DFT results

| Formula | System | Functional | Net magnetic moment [μB/atom] | lab value |
|---|---|---|---|---|
| B2 CoFe | -1% uniaxial strain along [110] | DFT (PBE) | 2.25 | unstrained CoFe (CsCl type (B2), Pm-3m): saturation moment per atom = 2.35 μB (atomically ordered) |